Computed values

According to TASK on r²SCAN geometries, 3C-SiC:O (F-43m, [O] = 1.5×10²¹ cm⁻³, 3.12% of Si sites) (host at its undoped r2SCAN lattice constants, regularly spaced neutral dopants with local mm2 symmetry, without spin-orbit effects) (remark: not checked against measurements) has a calculated average position of the spin-minority impurity-derived gap band with respect to the valence band top of 1.85 eV, a calculated lower edge of the minority-spin impurity band in the gap relative to the VBM of 1.58 eV, a calculated E_top − E_VBM of the minority-spin in-gap impurity band of 1.98 eV, a minority-spin (↓) in-gap IB filling of 0.0 %, a percentage oxygen character of the dopant-induced in-gap band in the minority spin channel of 9 % and a proportion of the impurity-induced minority-spin gap states on the oxygen atom's nearest neighbours of 45 %.